Compound; Space group; Method; Bulk elastic modulus [GPa]
Ga₂TaSbO₈; Cmmm; GGA-PBEsol; 204